With DFT-HSE06, we obtain for CuZnBa$_2$P$_2$ in P$\bar{6}$m2 a volume of 24.2 Å³/atom.
Calculations on In4Al2As3Sb3 in P3m1 with AM05 yield a volume of 29.8 Å³/atom.